DFT results

According to r²SCAN, a single F atom inserted into amorphous WN (strongest binding site per cell, averaged across cells) (remark: a learned potential made the glass) has a distance from F to the nearest host atom of 2.08 Å and a coordination number of F of 4.